DFT results

ωB97M(2)//PBE0-D3(BJ) predicts that the gas-phase reaction PtI2 → PtI + I (remark: not checked against measurements; spin-orbit coupling is treated only roughly; the program warned about an electronic state) has a ΔHr(T = 298 K) of 237.0 kJ mol⁻¹.